We ran r2SCAN on TiHf3 [Imm2, No. 44] and found that its electronic density of states at the Fermi level N(E_F) is 0.72 per eV per atom.
We ran r2SCAN on KB6 [Pm-3m, No. 221] and found that its electronic density of states at the Fermi level N(E_F) is 0.17 per eV per atom.
We ran r2SCAN on MnSmSi [P4/nmm, No. 129] and found that its electronic density of states at the Fermi level N(E_F) is 0.27 per eV per atom.
When GaRh2Se4 [Fd-3m] is calculated with r2SCAN, the electronic density of states at the Fermi level N(E_F) is 0.18 per eV per atom.
We ran r2SCAN on Al4Au3PdCa2 [P-4m2, No. 115] and found that its electronic density of states at the Fermi level N(E_F) is 0.45 per eV per atom.
We ran r2SCAN on Fe6GaSi [P4/mmm] and found that its electronic density of states at the Fermi level N(E_F) is 0.42 per eV per atom.
We ran r2SCAN+rVV10 on Zn2LaSb2 [P-3m1, No. 164] and found that its electronic density of states at the Fermi level N(E_F) is 0.33 per eV per atom.
We ran r2SCAN on ErFeC2 [Amm2] and found that its electronic density of states at the Fermi level N(E_F) is 0.40 per eV per atom.
We ran r2SCAN on MnCu3Se4 [I-42m, No. 121] and found that its electronic density of states at the Fermi level N(E_F) is 0.68 per eV per atom.
When Al4InCu15 [P4/mmm, No. 123] is calculated with r2SCAN, the electronic density of states at the Fermi level N(E_F) is 0.24 per eV per atom.
We ran r2SCAN on AlGaSc3 [Cmcm, No. 63] and found that its electronic density of states at the Fermi level N(E_F) is 0.47 per eV per atom.
We ran r2SCAN on Ag2Ga4Al [R-3m] and found that its electronic density of states at the Fermi level N(E_F) is 0.24 per eV per atom.